Calculated properties

Formula; Symmetry; Theory; E_form [eV/atom]
BaSrPdPt; Amm2; r²SCAN; -0.7